{"compound": "hafnon (HfSiO₄)", "system": "N–Al complex (N_O–Al_Si), charge +3, spin 1/2, about C1 symmetry, nucleus: Hf with 8 O at 2.00 to 2.41 Å, 3.29 Å from the atom with the most spin", "method": "r2SCAN on HSE06 geometries", "local spin population from Voronoi analysis [electrons]": 0.017}
{"compound": "amorphous oxide of In and Zn in the atomic ratio 2:1", "system": "O atom (bonded to 2 In and 2 Zn; 3.63 Å from the defect) at interstitial H (charge +1; as a hydroxyl; nearest metals Zn at 2.4 Å, In at 2.6 Å, In at 2.8 Å, In at 2.9 Å and In at 3.0 Å)", "method": "LAK on r2SCAN geometries", "remark": "such values missed their lab check; a learned potential made the glass; the structure isn't a minimum in HSE06", "NQCC C_Q for ¹⁷O [MHz]": 1.83}
{"compound": "S diffusion along the Σ7 (21-30)[0001] symmetric tilt grain boundary in hcp Ru", "method": "DFT (PBEsol)", "remark": "the same calculation in r2SCAN missed its lab check", "migration barrier of the S_Ru–V_Ru complex in the [0001] direction [eV]": 1.90, "migration barrier of the S_Ru–V_Ru complex in the [45̄10] direction [eV]": 3.19, "diffusion barrier of the S interstitial or interstitialcy along [0001] [eV]": 1.13}
{"compound": "wurtzite AlN", "space_group": "P6₃mc", "system": "Mo at the Al position, spin magnetic moments of 3 and 4 μB in charge states 0 and -1, respectively, metastable in charge state 0", "method": "HISS", "mass-weighted lattice relaxation ΔQ between the 0 and -1 charge states [amu^½ Å]": 1.55, "ΔR_max between charge states 0 and -1 [Å]": 0.12}
{"compound": "non-crystalline In–Ga–Zn oxide with [In]:[Ga]:[Zn] = 1:4:1", "system": "Ga atom (bonded to 6 O; 3.63 Å from the defect) at interstitial H (charge +1; as a hydroxyl; nearest metals Ga at 2.3 Å, Zn at 2.4 Å, Zn at 2.4 Å, Ga at 2.7 Å and Ga at 3.0 Å)", "method": "LAK on r2SCAN geometries", "remark": "such values missed their lab check; a learned potential made the glass", "C_Q(⁷¹Ga) [MHz]": 8.4}
{"compound": "one Pd atom filling a single Al vacancy 2.1 Å beneath the Al/Co-terminated (110) facet of CoAl", "method": "rev-vdW-DF2", "remark": "this method missed its lab check on pure metals; magnetic, but relaxed without spin", "E_f(Pd_Al) with respect to solid Pd and Al [eV]": 1.98, "solute segregation energy (zero at the corresponding site 4.1 Å deep, negative where this site is more stable) [eV]": -0.11}
{"compound": "interstitial O atom in the vicinity of the a-La₂O₃/a-SiO₂ interface", "system": "1.8 Å inside a-La₂O₃ from interface 1, La coordination number 4 (q = +2) and 4 (q = -2)", "method": "HISS", "remark": "one site in one model; a metastable level in HSE06; the defect moves or rebonds away from this site; not converged with the cell's size; the same calculation in HSE06 missed its lab check", "ε(+1/0) − E_VBM, a-La₂O₃ [eV]": 1.20}
{"compound": "reaction Hf(N(CH3)2)(NH2)(Cp)* + H* → Hf(NH2)(Cp)* + HN(CH3)2* on Hf/N-terminated HfN(100)", "method": "r2SCAN+rVV10//rev-vdW-DF2", "remark": "this method puts whole depositions too far uphill", "ΔrE for separately adsorbed species [eV]": 1.10}
{"compound": "surface reaction CH₃NH₂_ads → CH₂NH₂_ads + H_ads on Ti₅Si₃(0001), Si/Ti termination", "method": "harmonic transition-state theory on RPBE//rev-vdW-DF2", "remark": "the program warned about an electronic state", "decadic logarithm of the forward rate coefficient in s⁻¹ at 200 °C": 5.1, "decadic logarithm of the forward rate coefficient in s⁻¹ at 300 °C": 6.4, "decadic logarithm of the forward rate coefficient in s⁻¹ at 400 °C": 7.3, "300 °C reverse rate constant per site at unit coverages, log10(k/s⁻¹)": -4.7, "log10 of the reaction probability per gas-surface collision at 300 °C": -3.3}
{"compound": "h-La₂O₃(0001), bare", "system": "etch step CH2F2(g) → CH2F (on 1 La and 1 O) + F (on 3 La), with the surface's La-O formed (CH2F2 breaking its C-F bond), simulation box with 1.20 nm² in-plane area", "method": "HSE06-D3(BJ)//r2SCAN+rVV10", "remark": "not checked against measurements; a lower path may exist", "forward barrier from the adsorbed state [eV]": 2.28, "TS energy relative to isolated reactants [eV]": 1.90, "backward activation energy Ea,b [eV]": 3.79, "effective barrier (largest energy rise from an earlier to a later state along the pathway) [eV]": 2.28}
{"compound": "otherwise Cl-terminated Ge(001)-(2×1)", "system": "reaction F* + H* → HF(g) (recombinative desorption) at the two atoms of one dimer (Ge-F and Sn-H), slab model with a 2.56 nm² lateral cell", "method": "rev-vdW-DF2//r2SCAN+rVV10", "remark": "not checked against measurements", "energy change of reaction, final state = separated products [eV]": 0.75, "pre-desorption reaction energy (to adsorbed products) [eV]": 0.18, "desorption energy of the gas-phase product [eV]": 0.57}
{"compound": "pristine Mo(110)", "system": "band of the in-plane vibration of H bonded to three Mo (mixed with the up-and-down vibration of H bonded to three Mo; the 3rd highest in wavenumber of 3 such; 2 modes per cell) at the reacting site before the step SiH2* → SiH* + H* (earlier: SiH4 dissociates at its bond to H, then the fragment gives H to the face), computational cell 1.1 nm² in area", "method": "rev-vdW-DF2", "remark": "such values missed their lab check in r2SCAN+rVV10", "ω_harm (intensity-weighted mean) [1/cm]": 762}
{"compound": "non-crystalline In–Ga–Zn oxide with [In]:[Ga]:[Zn] = 4:1:1", "system": "O atom (bonded to 2 In and 1 Ga; 3.33 Å from the defect) at interstitial H (charge -1; as H on metal; nearest metals Zn at 1.6 Å, In at 1.9 Å, Ga at 2.8 Å, In at 2.9 Å and Ga at 3.0 Å)", "method": "HSE06 on r2SCAN geometries", "remark": "such values missed their lab check; a learned potential made the glass; usually not the lowest form at this charge; includes a lasting rearrangement of the glass", "NQCC C_Q for ¹⁷O [MHz]": 2.43}
{"compound": "non-crystalline In–Ga–Zn oxide with [In]:[Ga]:[Zn] = 1:3:6", "system": "O atom (bonded to 2 Ga and 1 Zn; 2.06 Å from the defect) at an O vacancy (charge +2; the missing O was bonded to 1 In, 1 Ga and 2 Zn; nearest metals Ga at 2.2 Å, Zn at 2.2 Å, Zn at 2.3 Å, In at 2.5 Å and Zn at 2.9 Å)", "method": "r2SCAN meta-GGA", "remark": "not checked against measurements; a learned potential made the glass; without the cell's charged background, about 0.2 eV higher per unit of positive charge; with the core hole its sign may differ", "O 1s binding energy shift in the initial-state approximation, relative to the O mean in the pristine film [eV]": 0.63, "initial-state oxygen 1s core-electron binding energy minus that of the same atom without the defect [eV]": 0.62}
{"compound": "rutile SnO₂", "space_group": "P4₂/mnm", "system": "S at the O position, spin state with total moment 1 μB for defect charge +5 and 0 μB for defect charge +4", "method": "DD-r2SCAN", "remark": "one charge is never the lowest (negative U); the same atoms are lower as another defect; it has rearranged away from the named sites; an unsure charge correction", "charge-state transition level (+4/+5) referenced to the VBM [eV]": 1.15, "charge-state transition level (+4/+5) under the CBM [eV]": 2.84}
{"compound": "gas-phase formation of WO(CH₃O)₃F and HF from WO(CH₃O)₂F₂ and CH₃OH by protonolysis", "method": "ωB97M-V//ωB97X-D3(BJ)", "remark": "this method missed its lab check on activation energies; the saddle lies below the separated products", "activation enthalpy at 298 K relative to the separated reactants on the singlet surface [kJ/mol]": -12.2}
{"compound": "interstitial hydrogen in amorphous tin zinc oxide (Sn:Zn = 1:2)", "system": "averaged across sites", "method": "DD-PBE0", "remark": "a learned potential made the glass; not checked against measurements; some of its traps are shallow in r2SCAN, and may ionise in a larger cell", "charge-state transition level (-1/+1) under the CBM [eV]": -0.17, "E_CBM − ε(+1/-1), with any energy-lowering hop made in each charge state [eV]": -0.20, "E_CBM − ε(+1/-1) (hydride only for q = -1) [eV]": -0.50}
{"compound": "amorphous Ga-Zn oxide (Ga:Zn = 1:1)", "system": "Zn atom (bonded to 4 O; 2.90 Å from the defect) at interstitial H (charge +1; as a hydroxyl; nearest metals Ga at 2.4 Å, Ga at 2.4 Å, Zn at 2.5 Å, Zn at 2.6 Å and Zn at 2.9 Å)", "method": "r2SCAN meta-GGA", "remark": "such values missed their lab check; a learned potential made the glass", "C_Q (e²qQ/h) of ⁶⁷Zn [MHz]": 26.5, "electric field gradient asymmetry parameter": 0.49}
{"compound": "metathesis reaction IrHF₅ + AlH₃ → IrH₂F₄ + AlH₂F in the gas phase", "method": "ωB97M-V//ωB97X-D3(BJ)", "Eckart tunneling factor at the highest transition state at 100 °C, quartet path": 1, "Eckart tunneling factor at the highest transition state at 200 °C, quartet path": 1, "Eckart tunneling factor at the highest transition state at 300 °C, quartet path": 1, "Eckart tunneling factor at the highest transition state at 400 °C, quartet path": 1}
{"compound": "clean α-Al₂O₃(0001)", "system": "Si atom (in Cl3Si; bonded to 3 Cl) of the adsorbed product of the step SiCl3* → SiCl2* + Cl* (earlier: Si2Cl6 dissociates at its bond to SiCl3; SiCl3 = trichlorosilyl), adsorbate coverage of 0.73 per nm²", "method": "PBEsol ΔSCF on r2SCAN+rVV10 geometries", "remark": "not checked against measurements; the product may have lower forms", "Si 2p3/2 XPS chemical shift referenced to the Si atom bonded to Si and 3 Cl in the free Si₂Cl₆ molecule [eV]": -1.90}
{"compound": "ordered Ga₀.₅Al₀.₅Sb", "space_group": "P4̄m2", "system": "interstitial N atom, ordered phase of the alloy", "method": "r2SCAN+rVV10 with HSE06 band edges", "remark": "a lower state may be missing; such peaks were too low in GaN", "vertical emission energy for radiative hole capture by the -1 state [eV]": 0.41}
{"compound": "SiO₂ (amorphous, surface OH: 4.1 nm⁻²)", "system": "band of the symmetric C-H stretch of CH2 bonded to C and N (the higher in wavenumber of 2 such; one mode per cell) at the reacting site before the step (O)2Hf(NEtMe)2* + H2O → (O)2Hf(NEtMe)(OH)* + HNEtMe (earlier: Hf(NEtMe)4 binds at O-H and loses NEtMe as HNEtMe, then the grafted group loses NEtMe as HNEtMe to another O-H), computational cell 1.5 nm² in area", "method": "rev-vdW-DF2", "remark": "such values missed their lab check in r2SCAN+rVV10; one small patch, and a learned potential made the glass", "harmonic wavenumber [1/cm]": 2896}
{"compound": "Ge(100)-(2×1) bearing one H and one SH per dimer, with the SH groups lined up along one side of the row", "system": "etch step (*Ge)2(*GeH)Ge(SH) + HF(g) → (*Ge)(*GeH)GeF(SH) + *GeH (HF breaking the Ge-Ge back bond), site Ge with starting Ge–S and Ge–Ge distances of 2.26 and 2.45, 2.46, 2.50 Å, cell 1.28 nm²", "method": "transition-state theory on rev-vdW-DF2//r2SCAN+rVV10", "remark": "r2SCAN+rVV10 missed its lab check on barriers; a lower path may exist", "log10 of the gas-surface reaction rate per open site in s⁻¹ at 1 Torr and 25 °C, gas phase as the initial state": -18.9, "log10 of the gas-surface reaction rate per open site in s⁻¹ at 1 Torr and 250 °C, gas phase as the initial state": -9.6, "log10 of the gas-surface reaction rate per open site in s⁻¹ at 1 Torr and 600 °C, gas phase as the initial state": -4.6, "log10 of the kinetic constant in s⁻¹ for the adsorbed molecule passing over the barrier at 25 °C": -16.2, "log10 of the kinetic constant in s⁻¹ for the adsorbed molecule passing over the barrier at 250 °C": -3.9, "log10 of the kinetic constant in s⁻¹ for the adsorbed molecule passing over the barrier at 600 °C": 2.7}
{"compound": "β-Ga₂O₃", "system": "vacancy–Mg complex (v_Ga–Mg_Ga), on a 4-coordinated Ga (⟨Ga–O⟩ = 1.84 Å) and a 6-coordinated Ga (⟨Ga–O⟩ = 2.00 Å), M = 1 μB (q = +1) and 2 μB (q = 0), metastable structure at q = +1, 0", "method": "HSE06 hybrid DFT", "remark": "the same atoms are lower as another defect; may be a broken-symmetry spin state; one charge is never the lowest (negative U); the pair isn't bound at some charges; such values missed their lab check", "emission FWHM at 0 K for electron capture in charge state +1 [eV]": 0.53}